DFT results

* ullmannite-type NiSbSe: r²SCAN bulk modulus B0 95 GPa
* BaNpO4 (space group Pbcm): HSE06 calculated direct gap Eg^dir 3.78 eV
* B-Ta2O5 (space group C2/c): r²SCAN magnetization M 0.00 Bohr magnetons per atom
* HfNb2C2 (space group R3m), (0001) surface: r²SCAN surface formation energy 2.33 J m⁻²
* RbP3O8(01-12) surface (space group P-3): r²SCAN surface formation energy 0.39 J m⁻²
* Zn18IrW17N36 (space group P1): r²SCAN (remark: the magnetic order is undecided) magnetization M 0.01 Bohr magnetons per atom
* AlVO3 (space group R-3): r2SCANh Eg (r2SCANh) 1.52 eV
* Cr(BF4)F (space group C2/c): r2SCAN+U shear modulus 7 GPa, E-modulus 17 GPa
* TmAcO3 (space group Pnma): r²SCAN V/N 15.4 Å³ per atom
* Ta2Nb3 (space group Fmmm), interstitial C: r²SCAN interstitial carbon binding energy 1.19 eV, change in cell volume induced by one extra carbon atom 8.9 Å^3, total magnetic moment of the cell with one extra C atom relative to the pristine cell 0.00 μ_B
* In2ThSe3 (space group P2_1/m): r2SCAN+rVV10 heat of formation -1.12 eV/atom
* Y2Ni16Zn (space group R3m): r²SCAN magnetization M 0.38 Bohr magnetons per atom
* Tb4CuS3 (space group Cmmm): r²SCAN V/N 21.8 Å³ per atom
* SbB3O6(20-1) surface (space group C2): r²SCAN (remark: may be polar) surface formation energy 0.85 J m⁻²
* α-hexacelsian (BaAl2Si2O8): r²SCAN bulk modulus B0 89 GPa
* ilmenite-type CuVO3 (space group R-3), neutral oxygen vacancy defect: r²SCAN M_tot(with vacancy) − M_tot(pristine) 2 μ_B
* cinnabar-type HgSe (space group P3_221), germanium at the selenium position: the study of a defect (r2SCAN+rVV10, against HSE06's band edges) E_form (mid-gap Fermi level, growth conditions favoring the defect) 1.57 eV
* Cu24AsP7Se16S16 (space group Cm): r2SCANh calculated band gap 1.22 eV
* Be2Ge2As3P (space group C2), carbon at the phosphorus position: a hydrogen-like model (on r2SCAN's band mass) (remark: a hydrogen-like estimate) acceptor energy level EA measured from the top of the valence band 0.04 eV, ionisation energy of the defect's deepest level with respect to the closer band edge 0.04 eV
* SmNiSi2 (space group Cmcm): r²SCAN heat of formation -0.88 eV/atom
* Nb2Co3Ge(11-21) surface (space group P6_3/mmc), NM calculation: GGA-PBEsol surface formation energy 2.73 J m⁻²
* Sc8ZrN6 (space group C2/m): r²SCAN calculated band gap 0.00 eV
* anatase TiO2: r2SCAN+U+rVV10 heat of formation -3.30 eV/atom; vs measured: formation enthalpy = -224.6 kcal/mol (anatase, 298 K)
* Sr2In3Al (space group P3m1): r²SCAN average formation energy E_f for a vacancy set 1.30 eV
* HfNb2Mo (space group Fm-3m): r²SCAN shear modulus 36 GPa, E-modulus 102 GPa
* Ti3Zn2N(110) surface (space group P4_132): r2SCAN+rVV10 work function φ 4.04 eV
* AgGeAsSe (space group R3m), (0001) surface: RPBE surface formation energy 0.20 J m⁻²
* TaW (space group Fd-3m), interstitial hydrogen atom: r²SCAN interstitial hydrogen binding energy 0.02 eV, change in cell volume induced by one extra hydrogen atom 2.9 Å^3, total magnetic moment of the cell with one extra H atom relative to the pristine cell 0.00 μ_B
* As4S5 (space group P21/m): r2SCAN+D4 heat of formation -0.16 eV/atom
* CuZnGaS3 (space group I-42d): r2SCAN+rVV10 heat of formation -0.80 eV/atom
* FeAsS (space group P21/c): r²SCAN heat of formation -0.36 eV/atom
* rhombohedral LaOF(0001) surface (space group R-3m): r2SCAN+rVV10 surface formation energy 0.56 J m⁻²